When the product complex of the gas-phase protolysis Cu(iPr-amd) + HCOOH → Cu(HCOO) + HiPr-amd (singlet; HiPr-amd: N,N'-diisopropylacetamidine, iPr-amd: N,N'-diisopropylacetamidinate) is calculated with ωB97X-D3(BJ), the separation of the hydrogen and nitrogen atoms between which the reaction forms a bond is 1.03 Å and the Mayer bond order of the H–N bond formed in the reaction is 0.93.
When the etch step *ReCl4 + *Cl → ReCl5(g) (the Re is an adatom, and takes Cl from the terrace) on Re(0001) with 5.7 Cl per nm² on its terrace (1.05 nm² cell) is calculated with r2SCAN+rVV10 (remark: not checked against measurements; the saddle may be that of another motion), the activation energy is 0.49 eV.